First-principles data

crystal  symmetry  system  functional  cell volume per atom [Å3/atom]
Ir2Ni2SiGe3  Pm, #6  -  DFT (PBEsol)  14.0
ScHf3Al12  P4mm, #99  -1% uniaxial strain along [001]  SevenNet-l3i5 (machine-learned potential)  17.2
ordered Si0.5Ge0.375Sn0.125  Pm, #6  +2% biaxial strain in the (001) plane  PET-OMat-S (machine-learned potential)  24.0
WAsO4  I4_1/a, #88  -  DFT (PBEsol)  11.1